{"compound": "BaTi3Se6", "space_group": "P-31m", "method": "PBEsol", "density [g/cm³]": 4.84, "states at Fermi level [per eV per atom]": 0.59}
{"compound": "Li3Ag2H3", "space_group": "I4/mmm", "method": "vdW-DF3-opt2", "density [g/cm³]": 4.76, "states at Fermi level [per eV per atom]": 0.086}